Simulation summary

BaSrZnO2Br2 in Cm by MS-PBEl -> energy of formation -2.16 eV/atom
ordered Hg0.5Cd0.5Se0.5Te0.25S0.25 in P1 by r²SCAN -> energy of formation -0.46 eV/atom